Calculated properties

Within optB86b-vdW, ScGeSbTe₄ (R3m, No. 160) is found to have a density of states within about 0.2 eV of the Fermi level of 0.121 states/eV per atom.
WC-type ZrTe (+1.5% axial strain along [112̄0] at fixed cross-section) was studied in hybrid DFT (HSE06), where its density of states within about 0.2 eV of the Fermi level equals 0.099 states/eV per atom, its energy relative to the unstrained cell equals 2.331 meV/atom and its uniaxial stress, positive in tension equals 2.065 GPa.
Within HISS+SOC, PdRhIn₂ (Fm3̄m, No. 225) is found to have a density of states within about 0.2 eV of the Fermi level of 0.376 states/eV per atom and a mean Fermi velocity of 9.291 10⁵ m/s.
IrRe₃ (Pm3̄m, No. 221) was studied in vdW-DF-cx, where its density of states within about 0.2 eV of the Fermi level equals 0.758 states/eV per atom and its mean Fermi velocity equals 5.555 10⁵ m/s.